At the r2SCAN+rVV10 level, the point defect Fe(i) in cubic ordered InAs0.25P0.75 in P-43m (alloy with an ordered atomic arrangement) shows a QTAIM charge of the Fe atom with the defect in the +2 charge state of 0.79 e and a QTAIM charge of the Fe atom with the defect in the +1 charge state of 0.57 e.